Within DFT (PBEsol), random substitution of aluminum by lutetium in LuAl3 (Pm-3m, cubic) (concentration 8% on the aluminum sublattice, 5.8 per 100 sites overall) is found to have a density of states at the Fermi level of 0.44 states/(eV atom).
the elementary step CH2CNCH2* → CH2N* + CH2C* on RhAl(110) with mixed Al/Rh termination was studied in rev-vdW-DF2 (remark: this method missed its lab check), where its energy barrier for the surface reaction from the adsorbed initial state equals 1.09 eV.
Within HSE06 hybrid DFT, wurtzite AlN with 41.7% Sc on the cation sublattice, the Sc atoms occupying only every other basal plane (no external stress, supercell composition Al28Sc20N48, one polar domain) is found to have an e33 of 1.99 C m⁻², an e31 of -0.59 C m⁻², an e15 of -0.29 C m⁻² and an effective piezoelectric stress coefficient e31,f of a clamped film of -1.81 C m⁻².
Within CCSD(T)//ωB97X-D3(BJ), the gas-phase dissociation GaMe2(CF3) → GaMe2 + CF3 (remark: not checked against measurements) is found to have a bond dissociation energy (BDE) at 0 K of 3.36 eV.